DFT results

r2SCAN+SOC run on GaAuLa6 (C2/m) finished: near-Fermi-level density of states (DOS, window half-width ≈ 0.4 eV) = 0.969 states/eV per atom